{"compound": "fluorinated (-111)-oriented surface of monoclinic-phase HfO2 with fluorine at 18.3 atoms per square nanometre", "system": "one impact of a neutral 25 eV H atom, 0° off-normal, 0 K slab, initial line of flight 1.14 Å from F (1.0 Å above z = 0) and 1.30 Å from Hf (0.5 Å below), depth z positive into the slab from the outermost host atom", "method": "r2SCAN molecular dynamics", "remark": "one trajectory, not a mean", "potential energy gained by the system at time 5.7 fs [eV]": 4.12, "potential energy gained by the system at time 6.7 fs [eV]": 4.26, "potential energy gained by the system at time 14.8 fs [eV]": 1.87, "potential energy gained by the system at time 25.5 fs [eV]": 8.56, "potential energy gained by the system at time 30.4 fs [eV]": 14.55, "potential energy gained by the system at time 34.3 fs [eV]": 5.57}
{"compound": "bare Pt(111) surface", "system": "one impact of a neutral 6.8 eV Xe atom, target at 0 K, bombarded at 30° to the normal, line of incidence 1.38 and 1.69 Å from two Pt atoms in the top surface plane, depth zero at the highest host atom, negative on the vacuum side", "method": "r2SCAN molecular dynamics", "remark": "one trajectory, not a mean", "potential energy gained by the system at time 1.3 fs [eV]": -0.06, "potential energy gained by the system at time 24 fs [eV]": -0.10, "potential energy gained by the system at time 44.4 fs [eV]": -0.09, "potential energy gained by the system at time 65 fs [eV]": 0.20, "potential energy gained by the system at time 86.4 fs [eV]": 1.32, "potential energy gained by the system at time 112.7 fs [eV]": 3.85}
{"compound": "Si(100)-(2×1), with one H on each dimer atom", "system": "one impact of a neutral 25 eV He atom, incident along the normal, on a line that passes 1.92 Å from Si 1.2 Å below the top and 0.14 Å from Si 2.5 Å below the top, slab at 0 K, depths below the host's highest atom, negative above it", "method": "r2SCAN molecular dynamics", "remark": "the pseudopotentials make the closest collision's repulsion too low; one trajectory, not a mean", "potential energy gained by the system at time 12.1 fs [eV]": 15.36, "potential energy gained by the system at time 13.1 fs [eV]": 21.87, "potential energy gained by the system at time 18.8 fs [eV]": 2.69, "potential energy gained by the system at time 23.6 fs [eV]": 3.56, "potential energy gained by the system at time 30.8 fs [eV]": 4.76, "potential energy gained by the system at time 35.6 fs [eV]": 5.02}
{"compound": "bare W(110) surface", "system": "one impact of a neutral 25 eV Ar atom, normal incidence, impact parameters 0.87 Å to top-layer W and 0.84 Å to W at depth 2.1 Å, slab at 0 K, depth measured from the topmost host atom, positive inward", "method": "r2SCAN molecular dynamics", "remark": "one trajectory, not a mean", "potential energy gained by the system at time 1.2 fs [eV]": -0.03, "potential energy gained by the system at time 7.1 fs [eV]": 0.00, "potential energy gained by the system at time 13 fs [eV]": 0.21, "potential energy gained by the system at time 19 fs [eV]": 1.28, "potential energy gained by the system at time 25.3 fs [eV]": 7.86, "potential energy gained by the system at time 30 fs [eV]": 16.57}
{"compound": "bare Mo(110) surface", "system": "one impact of a neutral 5 eV Cl atom, at normal incidence, aiming point 0.1 Å from the highest Mo atom, line of incidence 0.10 Å from surface Mo and 1.47 Å from Mo at a depth of 2.1 Å, substrate at 0 K, depths relative to the highest substrate atom, positive into the substrate", "method": "r2SCAN molecular dynamics", "remark": "one trajectory, not a mean", "potential energy gained by the system at time 1.3 fs [eV]": -2.00, "potential energy gained by the system at time 11.2 fs [eV]": -3.07, "potential energy gained by the system at time 20.5 fs [eV]": -3.60, "potential energy gained by the system at time 31.4 fs [eV]": 3.48, "potential energy gained by the system at time 37.1 fs [eV]": 0.09, "potential energy gained by the system at time 53.1 fs [eV]": -1.47}
{"compound": "Si0.5Ge0.5(100)-(2×1), with one H on each dimer atom, then modified (added HF: 3.3 per nm²)", "system": "recoil ejection of GeH2 from the surface, kick along the outward normal to the group GeH2 as a whole, which has 2 Ge-Si bonds to the surface and whose Ge lies 3.16 Å below the highest atom, 1.22 nm² cell at 0 K, one trajectory after a recoil of 6.368 eV", "method": "r2SCAN molecular dynamics", "potential energy gained by the system at time 309.34 fs [eV]": 4.57, "potential energy gained by the system at time 405.34 fs [eV]": 4.70, "potential energy gained by the system at time 510.34 fs [eV]": 4.52, "potential energy gained by the system at time 627.34 fs [eV]": 4.66}
{"compound": "H/Cu(111) at a coverage of 13.7 atoms/nm²", "system": "recoil ejection of Cu from the surface, kick along the outward normal to the Cu atom, which has 9 Cu-Cu and 3 Cu-H bonds to the surface and lies 0.79 Å below the highest atom, 0.66 nm² cell at 0 K, one trajectory after a recoil of 5.653 eV", "method": "r2SCAN molecular dynamics", "potential energy gained by the system at time 13.95 fs [eV]": 0.28, "potential energy gained by the system at time 24.95 fs [eV]": 0.78, "potential energy gained by the system at time 40.35 fs [eV]": 1.66, "potential energy gained by the system at time 55.75 fs [eV]": 2.65, "potential energy gained by the system at time 73.35 fs [eV]": 3.68, "potential energy gained by the system at time 97.55 fs [eV]": 4.56}
{"compound": "monolayer of MoS2", "system": "one impact of a neutral 15 eV Ar atom, incident along the normal, on a line that passes 1.44 Å from S at the top and 1.89 Å from S at the top, slab at 0 K, depths below the host's highest atom, negative above it", "method": "r2SCAN molecular dynamics", "remark": "one trajectory, not a mean", "potential energy gained by the system at time 1.3 fs [eV]": -0.02, "potential energy gained by the system at time 8.9 fs [eV]": 0.09, "potential energy gained by the system at time 16.6 fs [eV]": 0.90, "potential energy gained by the system at time 24.8 fs [eV]": 3.90, "potential energy gained by the system at time 32.7 fs [eV]": 7.67, "potential energy gained by the system at time 38 fs [eV]": 9.31}
{"compound": "(0001) surface of graphite", "system": "one impact of a neutral 14 eV Ar atom, target at 0 K, bombarded at 45° to the normal, line of incidence 2.00 and 1.01 Å from two C atoms in the top surface plane, depth zero at the highest host atom, negative on the vacuum side", "method": "r2SCAN molecular dynamics", "remark": "one trajectory, not a mean", "potential energy gained by the system at time 145.6 fs [eV]": 2.67}
{"compound": "fluorinated α-Al2O3(1-102), with 8.2 terminal F and 8.2 bridging F per nm²", "system": "recoil ejection of AlF from the surface, kick along the outward normal to the group AlF as a whole with ligands that it shared with its neighbours, which has 5 Al-O and 2 F-Al bonds to the surface and whose Al lies 3.19 Å below the highest atom, 1.22 nm² cell at 0 K, one trajectory after a recoil of 21.16 eV", "method": "r2SCAN molecular dynamics", "potential energy gained by the system at time 5.82 fs [eV]": 2.86, "potential energy gained by the system at time 12.35 fs [eV]": 7.31, "potential energy gained by the system at time 20 fs [eV]": 9.48, "potential energy gained by the system at time 28.07 fs [eV]": 10.13, "potential energy gained by the system at time 37.5 fs [eV]": 10.29, "potential energy gained by the system at time 47.71 fs [eV]": 9.74}
{"compound": "bare NbN(100)", "system": "recoil ejection of N from the surface, kick along the outward normal to the N atom, which has 5 N-Nb bonds to the surface and is outermost, 0.78 nm² cell at 0 K, one trajectory after a recoil of 7.93 eV", "method": "r2SCAN molecular dynamics", "potential energy gained by the system at time 5.23 fs [eV]": 0.75, "potential energy gained by the system at time 10.97 fs [eV]": 2.63, "potential energy gained by the system at time 16.76 fs [eV]": 4.56, "potential energy gained by the system at time 26.43 fs [eV]": 6.22, "potential energy gained by the system at time 40.92 fs [eV]": 7.04, "potential energy gained by the system at time 57.76 fs [eV]": 7.30}
{"compound": "α-cristobalite SiO2(101) surface with 4.9 F atoms per nm²", "system": "recoil ejection of F from the surface, kick 25° from the outward normal at a random open azimuth to the F atom, which has 1 F-Si bond to the surface and is outermost, 1.63 nm² cell at 0 K, one trajectory after a recoil of 8.116 eV", "method": "r2SCAN molecular dynamics", "potential energy gained by the system at time 7.41 fs [eV]": 2.60, "potential energy gained by the system at time 15.56 fs [eV]": 4.76, "potential energy gained by the system at time 26.57 fs [eV]": 6.16, "potential energy gained by the system at time 43.82 fs [eV]": 6.81, "potential energy gained by the system at time 61.56 fs [eV]": 7.26}
{"compound": "bare 4H-SiC(11-20)", "system": "recoil ejection of C from the surface, kick along the outward normal to the C atom, which has 3 C-Si bonds to the surface and is outermost, 1.07 nm² cell at 0 K, one trajectory after a recoil of 10.97 eV", "method": "r2SCAN molecular dynamics", "potential energy gained by the system at time 55.41 fs [eV]": 9.27}
{"compound": "bare Ru(0001)", "system": "one impact of a neutral 25 eV H atom, incident along the normal, aimed at a point 0.1 Å from the highest Ru atom, on a line that passes 0.10 Å from Ru at the top and 1.48 Å from Ru 2.0 Å below the top, slab at 0 K, depths below the host's highest atom, negative above it", "method": "r2SCAN molecular dynamics", "remark": "the pseudopotentials make the closest collision's repulsion too high; one trajectory, not a mean; leaves out the loss to the electrons, which may be larger", "potential energy gained by the system at time 5.3 fs [eV]": -2.23, "potential energy gained by the system at time 6.2 fs [eV]": -0.91, "potential energy gained by the system at time 46.3 fs [eV]": 0.66}
{"compound": "rearranged form of bare β-Ga2O3(010)", "system": "recoil ejection of O from the surface, 1.37 nm² slab at 0 K, outermost O with 2 bonds to substrate Ga, launched at 8.276 eV along the outward normal, single run", "method": "r2SCAN molecular dynamics", "potential energy gained by the system at time 73.04 fs [eV]": 6.57}
{"compound": "bare Al(100)", "system": "recoil ejection of Al from the surface, kick 25° from the outward normal at a random open azimuth to the Al atom, which has 8 Al-Al bonds to the surface and is outermost, 1.27 nm² cell at 0 K, one trajectory after a recoil of 5.666 eV", "method": "r2SCAN molecular dynamics", "potential energy gained by the system at time 9.88 fs [eV]": 0.36, "potential energy gained by the system at time 18.82 fs [eV]": 0.82, "potential energy gained by the system at time 28.19 fs [eV]": 1.24, "potential energy gained by the system at time 38.02 fs [eV]": 1.66, "potential energy gained by the system at time 50.18 fs [eV]": 2.16, "potential energy gained by the system at time 61.33 fs [eV]": 2.59}